PBEsol+D3(BJ) predicts that cubic SnAg [No. 221] has a calculated band gap of 0.0 eV.

vdW-DF-C09 predicts that SrRhNiBiSb [P4/nmm] has a calculated band gap of 0.0 eV.

PET-OMat-S (machine-learned potential) gives orthorhombic NbTi3Si2 [No. 67] a compression modulus of 150 GPa.

GW (G0W0@PBE) gives CsCl-type InRh (under biaxial strain of -0.5% in the (110) plane) a calculated band gap of 0.0 eV.